{"formula": "Ca2Ni2Cu", "sg": "No. 71", "xc": "DFT (r2SCAN)", "volume [Å³/atom]": 18.2}
{"formula": "Ti2V3C4", "sg": "No. 12", "xc": "DFT (r2SCAN)", "volume [Å³/atom]": 10.3}
{"formula": "SrZrSe3", "sg": "No. 62", "xc": "DFT (r2SCAN)", "volume [Å³/atom]": 26.2}
{"formula": "SnSbTe3", "sg": "No. 11", "xc": "vdW-DF-cx", "volume [Å³/atom]": 31.6}